Simulation summary

| crystal | symmetry | system | method | remark | compression modulus [GPa] |
|---|---|---|---|---|---|
| YGeTaO6 | P42nm | - | PBEsol | - | 203 |
| AlPt12Mo3 | P4/mmm | - | PET-OMat-S (machine-learned potential) | - | 237 |
| Y2SSe2 | R3m | - | vdW-DF2 | - | 29 |
| In2MgS3 | P-3m1 | - | r²SCAN | - | 68 |
| BaPtO3 | Cmcm | - | r²SCAN | - | 154 |
| ZnCd3S2Te2 | R3m | - | Stillinger-Weber (force field) | - | 54 |
| ordered Hf0.5Ti0.5Fe2 | P-3m1 | - | PBEsol | - | 153 |
| PbRbP | P63mc | - | PET-MAD-S 1.6+D3(BJ) (machine-learned potential) | - | 27 |
| PbAgTeF | P4/nmm | - | PBEsol | - | 60 |
| WGaBiO6 | P312 | - | PBEsol | - | 145 |
| Cu4AgCo3 | Pmm2 | - | SevenNet-l3i5 (machine-learned potential) | - | 163 |
| CuMgSSe | R3m | - | SevenNet-0 (machine-learned potential) | - | 52 |
| Al6Cu2AgCo | P3m1 | - | r²SCAN | - | 122 |
| InPd2Y2 | P4/mbm | lattice fixed to that of Np2Pd2In | PBEsol | - | 98 |
| AgCuSc2Te4 | Ima2 | - | PET-MAD-S 1.6 (machine-learned potential) | - | 52 |
| Pd5Hg | C2/m | - | PET-OMat-S (machine-learned potential) | - | 146 |
| InIr7 | Fm-3m | lattice fixed to that of Pt7In | MACE-MPA-0 (machine-learned potential) | - | 205 |
| Au9MnNb2 | P4/mmm | - | HSE06 | doubtful | 142 |
| ordered Mg0.25Zn0.75Ni | P4/mmm | - | HSE06 | - | 135 |
| Ir2Ta | Cmcm | - | PET-OMat-S (machine-learned potential) | - | 279 |
| SnAl2MnO6 | R3 | - | PBEsol | - | 189 |
| AlCo3W2 | P4/mmm | - | PET-OMat-S (machine-learned potential) | - | 235 |
| Sn4Ge7C5 | Pm | - | PET-OMat-S (machine-learned potential) | - | 48 |
| Sc2S2Se | R-3m | - | rev-vdW-DF2 | - | 37 |